An O atom (neighbours Zn at 1.93 Å (which has 4 O), Zn at 1.96 Å (2 O), Zn at 1.97 Å (5 O), In at 2.12 Å (5 O); 3.06 Å from the defect) at an O vacancy (charge 0; the missing O was bonded to 1 In and 3 Zn; nearest metals Zn at 1.4 Å, Zn at 1.8 Å, Zn at 1.9 Å, In at 2.3 Å and Zn at 3.0 Å) in a-In-Zn-O (cation ratio In:Zn = 1:1) was studied in LAK ΔSCF on r2SCAN geometries (remark: not checked against measurements; a learned potential made the glass), where its core-level O 1s binding-energy shift (relative to its element's mean in the defect-free film) equals 0.17 eV.

Within r2SCAN ΔSCF on HSE06 geometries, an O atom (bonded to 2 Ga at 1.86 to 1.98 Å and 1 In at 2.22 Å; 2.5 Å from the defect's centre; 2.4 Å into the amorphous InGa3Zn2O8 from the interface) at an O vacancy (charge +2; 2.5 Å into the amorphous InGa3Zn2O8 from the interface) in a stack of amorphous HfO2 on amorphous InGa3Zn2O8 (remark: atoms' shifts narrowly missed their lab check; one small model of the interface; includes a wider rearrangement of the stack) is found to have a core-level O 1s binding-energy shift (relative to the same atom without the defect) of 0.54 eV.

An O atom (bonded to 2 Si of the surface) of reacted N2O (split into N2 (on Ni) and O (on Si)) on clean (010)-oriented NiSi surface (Pnma convention, b shorter than a and c) (coverage 0.89 per nm²) was studied in r2SCAN ΔSCF on r2SCAN+rVV10 geometries (remark: not checked against measurements; the thin slab distorts; the surface is metastable, as it has a lower form; other products may be lower), where its core-level O 1s binding-energy shift (relative to O bonded to N in gaseous N2O, after adding the adsorbate-free surface's work function) equals -6.63 eV, its initial-state part of the O 1s shift (relative to O bonded to N in gaseous N2O, after adding the adsorbate-free surface's work function) equals -2.38 eV and its final-state (screening) part of the O 1s shift (relative to O bonded to N in gaseous N2O, after adding the adsorbate-free surface's work function) equals -4.25 eV.

An O atom (neighbours Zn at 2.08 Å (which has 4 O), In at 2.16 Å (5 O), In at 2.17 Å (3 O), In at 2.28 Å (6 O); 3.81 Å from the defect) at an O vacancy holding one H (charge -1; as H on metal; the missing O was bonded to 2 In, 1 Ga and 1 Zn; nearest metals Zn at 1.8 Å, Ga at 1.9 Å, In at 2.0 Å, In at 2.6 Å and In at 3.8 Å) in a-InGaZnO4 (low density, 5.24 g/cc) was studied in HSE06 ΔSCF on r2SCAN geometries (remark: not checked against measurements; a learned potential made the glass; it may ionize in a larger cell; metals trap two of the electrons, and in HSE06 such forms are almost never as stable as charge +1; without the cell's charged background, about 0.2 eV higher per unit of positive charge), where its core-level O 1s binding-energy shift (relative to its element's mean in the defect-free film) equals -0.91 eV.

An O atom (bonded to 2 Si at 1.61 to 1.63 Å with an angle of 139°; 6.5 Å into the amorphous SiO2 from the interface) in a stack of SiO2 on Si(001) (model 4) was studied in PBEsol ΔSCF on HSE06 geometries (remark: atoms' shifts narrowly missed their lab check; one small model of the interface), where its core-level O 1s binding-energy shift (relative to the mean line inside the amorphous SiO2) equals 0.02 eV, its initial-state part of the O 1s shift (relative to the mean line inside the amorphous SiO2) equals 0.09 eV and its final-state (screening) part of the O 1s shift (relative to the mean line inside the amorphous SiO2) equals -0.07 eV.

Within HSE06 ΔSCF on r2SCAN geometries, the complex formed by Hf substituting for Si and F substituting for O in α-quartz silicon dioxide (charge -1, atom: O with 1 Si at 1.60 Å and 1 Hf at 1.95 Å, 1.9 Å from the defect) (remark: such values missed their lab check) is found to have a core-level O 1s binding-energy shift (relative to the perfect crystal) of -2.08 eV.

Within RPBE ΔSCF on r2SCAN+rVV10 geometries, an O atom (bonded to C and Ti) of intact adsorbed Ti(OMe)4 on clean RuAl(110) surface (coverage 1.00 per nm²) (remark: not checked against measurements) is found to have a core-level O 1s binding-energy shift (relative to O bonded to C and Ti in gaseous Ti(OMe)4, after adding the adsorbate-free surface's work function) of -1.27 eV.

Mg substituting for Al in rhombohedral LAO (charge -1, atom: O with 1 Al at 1.84 Å, 1 Mg at 2.00 Å and 4 La at 2.46 to 2.88 Å, 2.0 Å from the defect) was studied in HSE06 ΔSCF on r2SCAN geometries (remark: such values missed their lab check), where its core-level O 1s binding-energy shift (relative to the perfect crystal) equals -0.52 eV.

Within PBEsol ΔSCF on HSE06 geometries, an O atom (bonded to 3 Al at 1.74 to 1.84 Å; 4.1 Å into the amorphous Al2O3 from the interface at the C face (000-1) of 4H-SiC) in a stack of Al2O3/4H-SiC(0001) (remark: atoms' shifts narrowly missed their lab check; one small model of the interface) is found to have a core-level O 1s binding-energy shift (relative to the mean line inside the amorphous Al2O3) of -0.52 eV, an initial-state part of the O 1s shift (relative to the mean line inside the amorphous Al2O3) of -0.50 eV and a final-state (screening) part of the O 1s shift (relative to the mean line inside the amorphous Al2O3) of -0.02 eV.

An O atom (bonded to 1 Si at 1.64 Å and 2 In at 2.15 to 2.23 Å; 3.2 Å from the defect's centre; 0.1 Å into the amorphous InGaZnO4 from the interface) at an O vacancy with added N (charge +3; spin moment 2 μB; 0.2 Å into the amorphous InGaZnO4 from the interface) in a stack of a-SiO2/a-InGaZnO4 stack was studied in HSE06 ΔSCF (remark: atoms' shifts narrowly missed their lab check; one small model of the interface; the mean of any spin-split line; includes a wider rearrangement of the stack; atoms move off their sites), where its core-level O 1s binding-energy shift (relative to the same atom without the defect) equals 1.57 eV.

An O atom (neighbours Ga at 1.80 Å (which has 4 O), In at 2.13 Å (6 O), In at 2.23 Å (5 O), Zn at 2.36 Å (4 O); 2.6 Å from the defect) at an O vacancy holding two H (charge 0; as two H on metals; the missing O was bonded to 2 In and 1 Zn; nearest metals In at 2.0 Å, Zn at 2.3 Å, In at 2.4 Å, Ga at 2.8 Å and Ga at 3.4 Å) in amorphous phase of In-Ga-Zn-O with 3:2:1 cation stoichiometry was studied in HSE06 ΔSCF on r2SCAN geometries (remark: not checked against measurements; a learned potential made the glass), where its core-level O 1s binding-energy shift (relative to its element's mean in the defect-free film) equals 0.07 eV.

An O atom (bonded to 1 C at 1.46 Å and 1 Si at 1.65 Å with an angle of 110°; 0.6 Å into the amorphous SiO2 from the interface at the C face (000-1) of 4H-SiC) in a stack of SiO2 on the polar faces of 4H-SiC (model 3) was studied in PBEsol ΔSCF on HSE06 geometries (remark: atoms' shifts narrowly missed their lab check; one small model of the interface), where its core-level O 1s binding-energy shift (relative to the mean line inside the amorphous SiO2) equals -0.87 eV, its initial-state part of the O 1s shift (relative to the mean line inside the amorphous SiO2) equals 0.25 eV and its final-state (screening) part of the O 1s shift (relative to the mean line inside the amorphous SiO2) equals -1.12 eV.

An interstitial O atom in wurtzite aluminum nitride (charge 0, atom: O with 1 N at 1.47 Å and 2 Al at 1.73 to 1.83 Å, part of the defect) was studied in PBEsol ΔSCF on r2SCAN geometries (remark: such values missed their lab check), where its core-level O 1s binding-energy shift (relative to O on N's site at charge +1) equals -1.09 eV.

An O atom (of a hydroxyl; neighbours In at 2.20 Å (which has 6 O), In at 2.27 Å (6 O), In at 2.37 Å (5 O); H at 0.977 Å; 0.98 Å from the defect) at interstitial H (charge +1; as a hydroxyl; nearest metals In at 2.5 Å, In at 2.7 Å, In at 2.7 Å, In at 2.9 Å and In at 3.2 Å) in a-In-Ga-O (cation ratio In:Ga = 3:1) was studied in HSE06 ΔSCF on r2SCAN geometries (remark: a learned potential made the glass; without the cell's charged background, about 0.2 eV higher per unit of positive charge), where its core-level O 1s binding-energy shift (relative to its element's mean in the defect-free film) equals 1.74 eV.

Within RPBE ΔSCF on r2SCAN+rVV10 geometries, an O atom (bonded to Ru, and to 3 Ru of the surface; one of 2 alike) of intact adsorbed RuO4 on Ru(0001) with one hcp-bound O atom per four top-layer Ru atoms (2×2 periodicity) (coverage 0.99 per nm²) (remark: not checked against measurements; partly dissociated, with a bond stretched by over 18%; at best metastable, as a reacted form is lower) is found to have a core-level O 1s binding-energy shift (relative to O bonded to Ru in gaseous RuO4, after adding the adsorbate-free surface's work function) of -3.73 eV.

Within HSE06 ΔSCF, an O atom (bonded to 2 Si at 1.62 to 1.64 Å with an angle of 146°; 5.1 Å into the amorphous SiO2 from the interface) in a stack of structural model 2 of the SiO2 film on Si3N4 (remark: atoms' shifts narrowly missed their lab check; one small model of the interface) is found to have a core-level O 1s binding-energy shift (relative to the mean line inside the amorphous SiO2) of 0.16 eV.